First-principles data

α-cristobalite SiO2(101) surface with a single-silanol density of 4.9 nm⁻², reaction O-Hf(C5H5)(NMe2)2* + HCOOH → O-Hf(C5H5)(NMe2)(O2CH)* + HNMe2 (co-reactant's ligand exchange; following O-H* + HfCp(NMe2)3 → O-Hf(C5H5)(NMe2)2* + HNMe2; the grafted Hf is bonded to one O of the surface), periodic surface cell, 1.63 nm²
functional: RPBE//r2SCAN+rVV10
remark: not checked against measurements
adsorption energy before reaction (negative if bound): 0.05 eV
reaction energy (from the separated reactants to the separated products): -1.04 eV
reaction energy (from the separated reactants to the separated products, at the best site found): -0.93 eV
reaction energy (from the separated reactants to the adsorbed products, before desorption): -0.31 eV
desorption energy of the gaseous product: -0.73 eV

hydroxylated α-Al2O3(0001) surface (15.3 bridging OH nm⁻²), reaction O-H* + SiCl4 → O-SiCl3* + HCl (first ligand exchange), periodic surface cell, 1.37 nm²
functional: rev-vdW-DF2//r2SCAN+rVV10
remark: not checked against measurements
adsorption energy before reaction (negative if bound): -0.40 eV
reaction energy (from the separated reactants to the separated products): -0.30 eV
reaction energy (from the separated reactants to the separated products, at the best site found): -0.45 eV

monoclinic HfO2(001) with a bridging hydroxyl coverage of 7.6 OH/nm², reaction O-H* + Sn(NMe2)4 → O-Sn(NMe2)3* + HNMe2 (first ligand exchange), periodic surface cell, 1.06 nm²
functional: r2SCAN+rVV10
remark: not checked against measurements
adsorption energy before reaction (negative if bound): -2.14 eV
reaction energy (from the separated reactants to the separated products): -1.63 eV
reaction energy (from the separated reactants to the separated products, at the best site found): -2.29 eV
reaction energy (from the separated reactants to the adsorbed products, before desorption): -2.29 eV
desorption energy of the gaseous product: 0.66 eV

Si(100)-(2×1), with one F on each dimer atom, etch step F2(g) → F (on a further Si) + F (on its neighbour Si and a further Si), with the surface's Si-Si parted (the first reaction of F2 near the Ge-Si back bond of (*Si)2GeF2; once the site has reacted with 1 F2; Ge in place of the reacting Si atom), 1.18 nm² cell
functional: r2SCAN+rVV10
remark: not checked against measurements
adsorption energy before reaction (negative if bound): -0.18 eV
reaction energy (from the separated reactants to the product): -5.68 eV

Br-covered Ge(111), reaction H(g) + Br* → HBr(g) (abstraction by a radical) at a surface Ge atom, 1.25 nm² cell
functional: RPBE//r2SCAN+rVV10
remark: not checked against measurements
adsorption energy before reaction (negative if bound): 0.07 eV
reaction energy (from the separated reactants to the separated products): -1.34 eV
reaction energy (from the separated reactants to the adsorbed products, before desorption): -1.25 eV
desorption energy of the gaseous product: -0.09 eV

2×1-reconstructed Si(001), otherwise H-terminated, reaction Ga(CH3)3(g) → Ga(CH3)2* + CH3* (dissociative adsorption) at the two atoms of one dimer (bare Ge and bare Ge), periodic surface cell, 2.36 nm²
functional: rev-vdW-DF2//r2SCAN+rVV10
remark: not checked against measurements
adsorption energy before reaction (negative if bound): -0.59 eV
reaction energy (from the separated reactants to the product): -2.03 eV

fluorinated β-Ga2O3(010) with 11.6 F/nm², ligand transfer F* + Si(CH3)4 → CH3* + SiF(CH3)3, which hands CH3 to a top Ga atom (originally bonded to 3 F and 2 O), 1.37 nm^2 surface supercell
functional: ωB97M-V//r2SCAN+rVV10
remark: not checked against measurements; the surface is metastable, as it has a lower form
adsorption energy before reaction (negative if bound): -0.70 eV
reaction energy (from the separated reactants to the adsorbed products, before desorption): -1.51 eV
reaction energy (from the separated reactants to the separated products, in the surface's lowest form found): -0.64 eV

5-coordinated surface site of GaF3 (01-12), ligand transfer F* + SiHCl(CH3)2 → Cl* + SiHF(CH3)2, which hands Cl to a top Ga atom (originally bonded to 5 F), 2.01 nm^2 surface supercell
functional: RPBE//r2SCAN+rVV10
remark: not checked against measurements
adsorption energy before reaction (negative if bound): -0.04 eV
reaction energy (from the separated reactants to the adsorbed products, before desorption): -0.03 eV

uncovered (0001) surface of beta-phase Si3N4, etch step CH2F2(g) → CH2F (on 1 N) + F (on 1 Si) (CH2F2 breaking its C-F bond), supercell cross-section 1.50 nm²
functional: rev-vdW-DF2//r2SCAN+rVV10
remark: not checked against measurements; the surface is metastable, as it has a lower form
adsorption energy before reaction (negative if bound): -0.94 eV
reaction energy (from the separated reactants to the product): -3.21 eV

LaF3(0001) surface, ligand transfer F* + In(CH3)3 → CH3* + InF(CH3)2, which hands CH3 to a top La atom (originally bonded to 9 F), 1.33 nm^2 surface supercell
functional: RPBE//r2SCAN+rVV10
remark: not checked against measurements
adsorption energy before reaction (negative if bound): 0.19 eV
reaction energy (from the separated reactants to the separated products): 1.74 eV

H-covered GaN(0001), reaction NH3(g) + H* → NH2* + H2(g) (exchange with a surface group; the molecule's H atom bonds to the surface group's H atom, and the rest of the molecule stays on the surface) at a surface Ga atom, H on three top atoms in four, 1.05 nm² cell
functional: r2SCAN+rVV10
remark: not checked against measurements
adsorption energy before reaction (negative if bound): -2.00 eV
reaction energy (from the separated reactants to the separated products): -0.45 eV
reaction energy (from the separated reactants to the adsorbed products, before desorption): -0.67 eV
desorption energy of the gaseous product: 0.22 eV

unpassivated monoclinic WO3(001) surface, reaction MoO2Cl2 → MoO2Cl* + Cl* (dissociative adsorption), periodic surface cell, 1.08 nm²
functional: rev-vdW-DF2//r2SCAN+rVV10
remark: not checked against measurements
adsorption energy before reaction (negative if bound): -0.95 eV
reaction energy (from the separated reactants to the product): -0.58 eV

CoCl2(10-14), ligand transfer Cl* + HCOOH → HCOO* + HCl, which hands HCOO to a top Co atom (originally bonded to 5 Cl), 1.49 nm² cell
functional: r2SCAN+rVV10
remark: not checked against measurements
adsorption energy before reaction (negative if bound): -0.92 eV
reaction energy (from the separated reactants to the separated products): 0.33 eV
reaction energy (from the separated reactants to the adsorbed products, before desorption): -0.02 eV
desorption energy of the gaseous product: 0.34 eV
reaction energy (from the separated reactants to the separated products, in the surface's lowest form found): 0.15 eV

H-covered 4H-SiC(000-1) with bilayer steps, apart from the reacting sites, reaction B(CH3)3(g) → B(CH3)2* + CH3* (dissociative adsorption) at two neighbouring atoms of a step's edge (bare Si and bare Si), periodic surface cell, 2.62 nm²
functional: RPBE//r2SCAN+rVV10
remark: not checked against measurements; a structure isn't fully relaxed; its electronic state is in doubt
adsorption energy before reaction (negative if bound): -0.05 eV
reaction energy (from the separated reactants to the product): -1.25 eV

unpassivated IrO2(110) surface, etch step CHF3(g) → CHF (on 1 O) + 2 F (each on 1 Ir) (CHF3 breaking its C-F bond), 1.20 nm^2 surface supercell
functional: r2SCAN+rVV10
remark: not checked against measurements
adsorption energy before reaction (negative if bound): -0.98 eV
reaction energy (from the separated reactants to the product): -2.69 eV

clean InP(001)-(2×4) with surface heterodimers, reaction SiH4(g) → SiH3* + H* (dissociative adsorption; SiH3 goes to the P atom and H to the In atom) at the two atoms of one dimer (bare In and bare P), periodic surface cell, 2.77 nm²
functional: ωB97M-V//r2SCAN+rVV10
remark: not checked against measurements
adsorption energy before reaction (negative if bound): -0.23 eV
reaction energy (from the separated reactants to the product): -0.76 eV